First-principles data

| Crystal | Space group | Case | Theory | Result |
|---|---|---|---|---|
| La2PdGa | P4/mmm | - | r2SCAN meta-GGA | cell length a 3.672 angstrom; unit-cell parameter c 7.652 angstrom; density ρ 7.305 g cm⁻³; mean nearest-neighbour distance 3.204 angstrom; minimum interatomic distance 3.181 angstrom |
| MgAu4Zn2Al | R-3m | - | r2SCAN meta-GGA | cell length a 4.503 angstrom; unit-cell parameter c 22.07 angstrom |
| HfMoSi₆Ti | P2 | substitutional tantalum impurity at the titanium site (Ta_Ti), 1 in every 4 substituted | r2SCAN meta-GGA | cell length a 4.755 angstrom; cell parameter along the b axis 6.565 angstrom; unit-cell parameter c 4.772 angstrom; doped-site bond distance d_avg, averaged over the 10 nearest neighbours 2.709 angstrom; lattice volume change on a per-atom basis 0.190 % |
| η-Fe₅Si₃ | - | substitutional lithium impurity at the iron site (Li_Fe) (8-fold site), dopant: Li, 3.33% | GGA-PBEsol | cell length a 6.612 angstrom; unit-cell parameter c 4.609 angstrom; doped-site bond distance d_avg, averaged over the 8 nearest neighbours 2.334 angstrom; lattice volume change on a per-atom basis -0.256 % |